Computed values

Formula	Case	Functional	Remark	Initial-state chemical shift of the O 1s binding energy from its mean in the defect-free film [eV]	O 1s BE shift (initial state only, same atom, defective minus pristine) [eV]
amorphous InGaZnO4 generated with a cooling rate of 270 K/ps	O atom (bonded to 1 In, 1 Ga and 1 Zn; 2.80 Å from the defect) at an O vacancy holding two H (charge +2; as one H on metal and a hydroxyl; the missing O was bonded to 2 Ga and 1 Zn; nearest metals Ga at 1.8 Å, Zn at 1.9 Å, Ga at 2.4 Å, In at 2.8 Å and Zn at 3.6 Å)	r2SCAN	not checked against measurements; a learned potential made the glass; includes a lasting rearrangement of the glass; without the cell's charged background, about 0.2 eV higher per unit of positive charge; with the core hole its sign may differ	0.26	-0.10